Simulation summary

formula	space group	theory	distance to the next valence band [eV]
Li₄MgN₃H₃	No. 44	r2SCAN	0.25